Computed values

Ca2Cu4ZnSi3 (P-4m2, tetragonal)
functional: r²SCAN
bulk modulus: 95 GPa